{"compound": "K2Sc8S9", "space_group": "P63/mmc", "system": "(0001) surface", "method": "r2SCAN+rVV10", "γ_surf [J/m2]": 0.34}
{"compound": "Cs3YF6", "space_group": "Ia-3, No. 206", "system": "(111) slab", "method": "r2SCAN+rVV10", "ionization potential (IP) [eV]": 7.04}
{"compound": "ScGa3N4", "space_group": "Cmc21", "method": "HSE", "calculated E_gap [eV]": 3.62}
{"compound": "LaNiSi2", "space_group": "Cmcm, No. 63", "system": "(131) slab", "method": "r²SCAN", "remark": "on (131), C next to La and Ni, H to La, Ni and Si", "CH4 dissociated-state energy with the fragments next to each other (r2SCAN meta-GGA) [eV]": 0.09}